Computed values

amorphous In76Ga12Sn12 oxide
functional: r2SCAN with HSE06's shift
remark: a learned potential made the glass
refractive index at 633 nm: 2.113

amorphous Si54Y40B6 oxynitride with 35% N
functional: r2SCAN+rVV10
remark: a learned potential made the glass
harmonic heat capacity (500 K): 0.691 J/(g K)
harmonic heat capacity (600 K): 0.729 J/(g K)